Computed values

Ni₃AgN (Pm3̄m, #221) by r²SCAN → total magnetic moment per atom 0.25 μ_B/atom
Ba₃Rh₂Au₂ (C2/m, #12) by r²SCAN → total magnetic moment per atom 0.00 μ_B/atom
Y₅NpN₆ (C2/m, #12) by r²SCAN → total magnetic moment per atom 0.00 μ_B/atom
La₃Co₃Sb (P2₁/m, #11) by r²SCAN → total magnetic moment per atom 0.00 μ_B/atom
Na₃ScPa₂Te₆ (C2/m, #12) by r2SCAN+rVV10 → total magnetic moment per atom 0.00 μ_B/atom
KEuPS4 (Pnma) by r2SCAN+rVV10 → total magnetic moment per atom 1.00 μ_B/atom
CdRhNpO₆ (P3̄1c, #163) by r²SCAN → total magnetic moment per atom 0.00 μ_B/atom
Cs₃Bi₂UTe₆ (C2/m, #12) by r2SCAN+rVV10 → total magnetic moment per atom 0.00 μ_B/atom
C₁₂H₂₀Ca₂CuN₆O₂₂ (P1̄, #2) by r2SCAN+rVV10 → total magnetic moment per atom 0.02 μ_B/atom
V₁₄MoRu (P4/mmm, #123) by r²SCAN → total magnetic moment per atom 0.16 μ_B/atom
Y₂Fe₂Co₁₅ (R3̄m, #166) by r²SCAN → total magnetic moment per atom 1.60 μ_B/atom
Zr₅FeRu₄ (P4/mmm, #123) by r²SCAN → total magnetic moment per atom 0.00 μ_B/atom
Rb₃Sr₂NpO₆ (C2/m, #12) by r²SCAN → total magnetic moment per atom 0.17 μ_B/atom
Y₆NiRh (Pmc2₁, #26) by r²SCAN → total magnetic moment per atom 0.13 μ_B/atom
TlPdPuSe₃ (Cmcm, #63) by r2SCAN+rVV10 → total magnetic moment per atom 0.00 μ_B/atom
Co₅Se₈ (F4̄3m, #216) by r²SCAN → total magnetic moment per atom 0.10 μ_B/atom